A freestanding 1.22 nm (100) film of PtAl (space group P2₁3) (thickness: 10 atomic layers, both terminations: Al/Pt, cut 0.92 Å above the next Al/Pt layer, top-face adsorbate: O (ordered, 4.2 atoms/nm²), T: 300 K, current: in-plane <100> axis of lower conductance) was studied in PBEsol on rescaled r2SCAN geometries (remark: not checked against measurements), where its Sharvin conductance per unit width with EF shifted by -0.2 eV equals 4.56 G₀/nm, its Sharvin conductance per unit width with EF shifted by -0.1 eV equals 4.16 G₀/nm, its Sharvin conductance per unit width with EF shifted by +0.1 eV equals 2.97 G₀/nm and its Sharvin conductance per unit width with EF shifted by +0.2 eV equals 3.16 G₀/nm.
Within DFT (PBEsol), the Fe_C defect in 4H-silicon carbide (4H, quasi-cubic C site (k), defect charge +1, 1 unpaired electron, Fe relaxed away from the site, vacancy–interstitial-like) (remark: from a small supercell, whose images affect the defect strongly) is found to have a d(Fe–C) for the nearest C atom among the neighbours of Fe and of its original site of 2.17 Å, a radial force constant for the shortest Fe–C contact (counting C atoms neighbouring Fe or its unrelaxed site) of 4.4 eV/Å², an interatomic distance from Fe to its 2nd nearest C among the neighbours of Fe and of its original site of 2.21 Å, a spring constant for stretching between iron and the 2nd closest carbon atom adjacent to it or to its initial position of 3.1 eV/Å², a Fe–C distance for the 3rd nearest C atom among the neighbors of Fe and of its initial site of 2.28 Å and a longitudinal spring constant between iron and its 3rd nearest carbon atom among the neighbors of its relaxed and initial positions of 2.5 eV/Å².
Within HSE06-D3(BJ)//r2SCAN+rVV10, the ligand transfer O* + Hacac → O-H* + acac*, which hands acac to a top Cu atom (originally bonded to 3 O) on bare CuO(111) surface (1.39 nm² supercell) (remark: not checked against measurements; r2SCAN+rVV10 distorts this crystal's cell) is found to have an adsorption energy of the reactant in the initial state, negative when bound of -1.17 eV, an E(product) − E(separated reactants) of -1.81 eV and a ΔE_rxn (reactants at infinite separation → product, lowest-energy surface found) of -2.34 eV.
Within ωB97M-V//r2SCAN+rVV10 with a CCSD(T) cluster correction, the reaction O-V(NMe2)3* → O-VH(NMe2)2* + MeN=CH2 (β-hydride elimination; following O-H* + V(NMe2)4 → O-V(NMe2)3* + HNMe2; the grafted V is bonded to one O of the surface) on α-cristobalite SiO2(101) with 4.9 single silanols per nm² (1.63 nm² cell) (remark: not checked against measurements; the initial surface has a lower form; the reference surface isn't in its lowest form) is found to have a reaction energy ΔEr to the isolated products of 2.16 eV and a reaction energy, final state = products on the surface before desorption of 1.16 eV.
Within a mean-field microkinetic model on r2SCAN+rVV10//rev-vdW-DF2 (worse than guessing on published processes), thermal ALD of Rh films on a Rh(211) substrate by alternating pulses of (EtCp)Rh(CHD) and HCOOH (doses: 10 Pa for 2 s then 100 Pa for 10 s, with 5 s purges, chd: 1,3-cyclohexadiene) (remark: this model missed its lab check; every site acts as a step edge in the model; the precursor already loosens a ligand as it lands; the model has no sink for the precursor's carbon, so any that stays limits growth; the slab's lower magnetic state isn't used; self-limited growth) is found to have a net Rh gain per ALD cycle at a substrate temperature of 400 °C of 1.4 atoms/nm².
Within transition-state theory on PBEsol with r2SCAN+rVV10's prefactor, an individual Pd atom on the (0001) surface of Os (remark: the same calculation in r2SCAN+rVV10 missed its lab check on barriers) is found to have a hopping rate per path in the easiest direction at 25 °C of 5.8e+08 s⁻¹, a hopping rate per path in the easiest direction at 100 °C of 3e+09 s⁻¹, a hopping rate per path in the easiest direction at 250 °C of 2e+10 s⁻¹ and a hopping rate per path in the easiest direction at 400 °C of 5.6e+10 s⁻¹.
Within PBEsol at r2SCAN's lattice, a vacancy of O next to interstitial H in cubic Sc2O3 (space group Ia-3) (charge 0, C1 symmetry) (remark: the H fills the vacancy) is found to have an interatomic distance d_H–Sc from the defect H, averaged over 2 adjacent Sc atoms of 2.148 Å.
rutile-structured TiO₂ with Ti-site co-substitution of 1 Pb and 2 Ta per 16-f.u. supercell (most stable of the configurations tested, unstressed, P1 space group) was studied in r2SCAN+rVV10 (remark: not checked against measurements; the rutile cell can't hold a distortion that may lower it), where its average bond length dav of Ti equals 1.955 Å, its shortest Ti bond length equals 1.836 Å, its effective coordination number of Ti equals 5.7, its maximum displacement d_max of Ti from its ideal site equals 0.22 Å, its average bond length dav of Ta equals 1.982 Å and its shortest Ta bond length equals 1.925 Å.
Within r2SCAN+rVV10, N₂H₄ on the fluorinated β-Ga₂O₃(010) surface carrying 2.9 terminal and 8.7 bridging F atoms per nm² (0.73 intact molecules per nm²) (remark: the surface is metastable, as it has a lower form; a bond of the surface opens) is found to have a total Bader charge summed over the adsorbate atoms, net of nuclear charge of 0.26 e and an adsorption-induced vacuum level shift of -0.45 eV.
Within optB88-vdW//rev-vdW-DF2, the decomposition of SiH₃Cl* into SiH₃* and Cl* over Si-terminated C54 TiSi₂(111) with C₆H₆ preadsorbed at 1.7 × 10¹⁴ cm⁻² (supercell area of 1.82 nm²) (remark: the same calculation in rev-vdW-DF2 missed its lab check on clean surfaces' barriers; only an estimate, as no saddle converged) is found to have an activation energy of the reverse reaction from the separately adsorbed products of 0.49 eV and a saddle-point energy with respect to the gaseous reactant of -0.31 eV.
Within HSE06-D3(BJ) on r2SCAN+rVV10 geometries, PtSSe(Se-Pt-S)/PtS₂ in AbC CbA stacking, PtSSe on top and its atoms listed from the bottom (stacking listed bottom to top, anions in uppercase, layers strained to a common in-plane lattice constant) (remark: not checked against measurements; sensitive to the layer spacing, which this method didn't relax) is found to have a ΔE vs. AbC AcB stacking of 181.86 meV per unit cell.
The In_Hf defect in ferroelectric orthorhombic hafnium dioxide (charge -2, spin 1/2, about C1 symmetry, nucleus: In with 5 O at 2.15 to 2.41 Å, part of the defect and with the most spin) was studied in HSE06 hybrid DFT (remark: this charge is never the stable one; the electron may be partly the host's own), where its CQ(¹¹⁵In) equals -110 MHz, its quadrupolar asymmetry parameter ηQ equals 0.33, its net unpaired spin inside the atomic Voronoi polyhedron equals 0.430 electrons, its s contribution to the site's PAW-sphere spin magnetisation equals 0.420 electrons, its p contribution to the site's PAW-sphere spin magnetisation equals 0.026 electrons and its integrated d spin density inside the atomic PAW sphere equals 0.003 electrons.